Calculated properties

formula & system & functional & remark & formation energy [eV] \\
\hline
In$_2$Ga$_2$Se$_3$Te & neutral vacancy on the Ga sublattice (next to 1 In, 1 Se and 2 Te) in a sheet, vs. pure elements, 32 atoms/cell & vdW-DF2 & doubtful: it includes the strain energy of another functional's geometry & 2.17 \\
BiSb$_2$GaSe$_6$ & neutral vacancy on the Sb sublattice (5-fold site) in a sheet, vs. pure elements, 20 atoms/cell & GAM & doubtful: it includes the strain energy of another functional's geometry & 0.08 \\